{"formula": "orthorhombic hafnium oxide", "sg": "Pca21", "case": "H–Ti complex (H_i–Ti_Hf), charge -2, spin 1/2, about C1 symmetry, nucleus: Hf with 7 O at 2.05 to 2.22 Å, 3.4 Å from the atom with the most spin", "xc": "DD-PBE0 on HSE06 geometries", "remark": "the electron may be partly the host's own", "net spin within the atom's Voronoi cell [electrons]": 0.001}